Simulation summary

Compound, Space group, System, Functional, Result, experiment
CuAl2-type Ta2Ni, I4/mcm, "(110) surface, no spin", DFT (r2SCAN), surface energy per unit area 2.96 J/m2, -
Cu3In, P63/mmc, (11-20) slab, DFT (r2SCAN), surface energy per unit area 1.18 J/m2, -
SrGd2O4, Pnma, -, hybrid DFT (HSE06), calculated energy gap 5.07 eV, -
Fe5Co3, Im-3m, (110) slab, DFT (r2SCAN), surface energy per unit area 2.71 J/m2, -
Ba2HgS3, Pnma, -, DFT (r2SCAN), modulus of elasticity in shear 24 GPa; tensile modulus 61 GPa, -
MnIr5, P2/m, -, DFT (r2SCAN), density ρ 20.00 g/cc; energy above the convex hull of competing phases 18 meV/atom; cohesive energy per atom 6.64 eV/atom; electronic density of states at the Fermi level N(EF) 0.77 per eV per atom, -
Zr5AlSn3, P63/mcm, -, DFT (r2SCAN), net magnetization 0.00 μB/atom, -
AgCuZnGeTe4, I-4, -, hybrid DFT (HSE06), K_HSE06 47 GPa; modulus of rigidity from HSE06 21 GPa; Young's modulus calculated with HSE06 56 GPa, -
Rb2MnF5, P4/mmm, -, "PBEsol+DMFT at 600 K, paramagnetic", "largest single-axis instantaneous local moment from dynamical mean-field theory 3.96 μ_B; max. long-lived local moment mz (DMFT, PM phase) 3.91 μ_B", -
Ca3Pd, Pnma, -, DFT (r2SCAN), mean atomic volume 31.5 Å³ per atom, -
Ti2MoTl, P4/mmm, -, DFT (r2SCAN), B0 136 GPa, -
A15 V3Ir, -, (321) slab, DFT (r2SCAN), work function 4.18 eV, -
Ta5Ge3, I4/mcm, (310) slab, DFT (r2SCAN), surface energy per unit area 2.24 J/m2, -
NiCrO4 (nickel(II) chromate), Cmcm, -, DFT (r2SCAN), density ρ 4.27 g/cc; energy above the convex hull of competing phases -91 meV/atom; cohesive energy per atom 4.90 eV/atom, -
TiO2 (titanium(IV) oxide), P-31m, -, r2SCAN+U, density ρ 4.32 g/cc; energy above the convex hull of competing phases 86 meV/atom, TiO2 (tetragonal): density = 4.23 g/cm³ (298 K)
WFe14Al, P4/mmm, -, DFT (r2SCAN), density ρ 8.57 g/cc; energy above the convex hull of competing phases 37 meV/atom; cohesive energy per atom 4.82 eV/atom; electronic density of states at the Fermi level N(EF) 0.51 per eV per atom, -